Compound; Symmetry; System; Functional; Remark; Result
Ag2In; Cm; -1.2% biaxial strain parallel to (001); r2SCAN; -; "a 14.29 angstrom; length of lattice vector b 3.114 angstrom; unit-cell edge length c 5.110 angstrom; D_calc 9.701 g cm⁻³; mean nearest-neighbour distance 2.899 angstrom; d_min(In–first shell) 2.893 angstrom"
Pb3ZrSn2O9; Pmm2; -; r2SCAN+rVV10; -; formation energy from the elements -2.01 eV atom⁻¹
LuAlHfO5; Amm2; at 6 GPa; PBEsol; -; theoretical band gap Eg 3.48 eV
Ta3VS10; Pm; -; PET-MAD-S 1.6 (machine-learned potential); "doubtful: it relaxed to a cell whose proportions differ from the given one's by over 8%; without LO-TO splitting"; highest phonon wavenumber at q = 0 (without LO–TO splitting) 610 cm^-1